According to r2SCAN+rVV10, Na2TlRuCl8 (P2/m) has a mean electron mass of 43.00 electron masses.
According to DFT-r2SCAN, ordered CuSe0.5S0.5 (I-42d) has a states at the Fermi level of 0.82 per eV per atom.